Calculated properties

[r2SCAN+rVV10] a free-standing (110) film of 6 cation layers cut from rutile (P42/mnm) GeO2, 2×1 cell, bare, doped with 1 Hf for Ge per 36 Å² cell, dopants in the outermost cation layer (remark: not checked against measurements): solution energy (taking up monoclinic HfO2 and giving off rutile GeO2) = 1.308 eV per Hf, change on doping in the vacuum-level step (face near the dopants minus far face) = -0.24 eV